Simulation summary

an interstitial O2 molecule in amorphous In-Ga-Zn oxide (In:Ga:Zn = 3:1:2) / HISS (remark: a learned potential made the glass; not checked against measurements, and a related check on crystals missed) / standard deviation of the defect transition level between charge states 0 and -1 across sites neighbouring voids 0.53 eV